[r²SCAN+rVV10] wurtzite zinc selenide: magnetic moment per atom = 0.00 Bohr magnetons per atom
[r²SCAN+rVV10] Sr3GaP3 [Cmce]: G-modulus = 30 GPa, elastic modulus (E) = 75 GPa
[HSE] Ag6ScF12 [R-3]: calculated band gap = 0.25 eV
[r²SCAN] Zn16IrSi15O48 [P1] (remark: the magnetic order is undecided): magnetic moment per atom = 0.01 Bohr magnetons per atom
[HSE] BaSn(AsO4)2 [C2/m]: heat of formation = -1.80 eV per atom
[r²SCAN] Hf9Mo4B [P63/mmc], (10-11) surface: workfunction = 3.89 eV
[r²SCAN] FeB-type zirconium monogermanide: volume = 18.8 Å^3/atom
[r²SCAN] Sc5Si4 [Pnma]: mean energy for a set of vacant lattice sites = 1.49 eV
[revTPSS] ZrTiN [Pmmn]: calculated band gap = 0.00 eV
[r²SCAN] CuAl2-type dimanganese boride: energy cost of the most favourable interchange of two atoms of different species = 3.34 eV
[r²SCAN+rVV10] NbNi [Pmma] (remark: the magnetic order is undecided): largest site-resolved magnetic moment = 0.16 μB, magnetization = 0.15 T, magnitude of the spin polarisation P at the Fermi energy = 7 %, FM stabilisation energy against the most favourable competing order = 0.0 meV per magnetic atom
[r²SCAN] B20 nickel monosilicide, dilute Ga impurity: solution energy of Ga = -0.58 eV, enthalpy of solution of Ga at saturation = -0.25 eV, volume change per Ga solute atom = 1.4 Å³, enthalpy of solution at saturation relative to that from the pure element = 0.33 eV
[TASK] half-Heusler ZrIrAs: calculated band gap = 0.90 eV
[r²SCAN] RbVO3 [Pbcm]: magnetic moment per atom = 0.00 Bohr magnetons per atom
[r²SCAN+rVV10] FeSbSe [P2_1/c]: magnetic moment per atom = 0.00 Bohr magnetons per atom
[HSE] MgSn2O5 [Cmcm], carriers: holes: smallest principal hole effective mass (HSE06) = 0.63 m₀, HSE06 hole effective mass along the heaviest direction = 14.77 m₀, assured HSE06 hole DOS effective mass = 3.73 m₀, p-type Fermi surface complexity factor calculated with the HSE06 hybrid functional = 4.4, assured hole Fermi surface complexity factor (HSE06) = 4.2, minimum same-k energy spacing between the topmost valence band and the next near the valence band maximum in HSE06 = 0.19 eV
[r²SCAN+rVV10] Ba6Al2O8(O2) [I4/m], (100) surface: γ_surf = 0.77 J m⁻²
[G0W0 with spin-orbit coupling] Mg2HgSe3 [Cc]: calculated band gap = 2.60 eV
[r²SCAN] A15 V3Pd: heat of formation = -0.16 eV per atom
[r²SCAN] LuNiBC [P4/nmm], (001) surface, ISPIN = 1: workfunction = 3.38 eV
[r²SCANh] SrGeSe2 [Pmc2_1]: heat of formation = -1.29 eV per atom
[r²SCAN] AgGaTeSe [I2_12_12_1], (011) surface: γ_surf = 0.29 J m⁻²
[r²SCAN] V5CAs3 [P6_3/mcm], (10-11) surface: γ_surf = 1.33 J m⁻²
[r²SCAN, against HSE06's band edges] ilmenite-type ZnTiO3 [R-3], interstitial Cl: EC − ED = 2.31 eV, acceptor charge transition level referenced to the VBM = 2.46 eV, min(ET − EV, EC − ET) for the deepest defect level = 2.31 eV
[r²SCAN] Pt2Bi3Sb [P2_1], (20-1) surface: workfunction = 4.51 eV
[r²SCAN+rVV10] NaSrTa2O6 [Cmmm]: elongation of the Wulff polyhedron = 1.04, particle flatness (Wulff model) = 1.06, percentage of total facet area from the dominant form in the equilibrium morphology = 20 %, weighted surface energy of the Wulff shape = 1.515 J m⁻², formation energy at a particle size of 5 nm = -2.936 eV per atom, particle sphericity from the Wulff construction = 0.95
[r²SCAN] FeZr11Sn4O32 [P1]: volume = 11.7 Å^3/atom
[r²SCAN] Sr5Bi3O12 [P-1], (11-2) surface: E_vac − E_VBM = 5.26 eV
[RPBE] Hg2ZnS3 [Cmc2_1], (100) surface: E_ads(H) from RPBE = 0.87 eV
[r²SCAN] Mn5Al8 [I-43m], (100) surface: workfunction = 4.13 eV
[r²SCAN] Zr3Al3C5 [P6_3/mmc]: magnetic moment per atom = 0.00 Bohr magnetons per atom
[r²SCAN] bowieite (rhodium(III) sulfide): calculated smallest valence-to-conduction band separation at the same k-point = 0.46 eV [experiment: band gap 0.8 eV (orthorhombic, thermal gap)]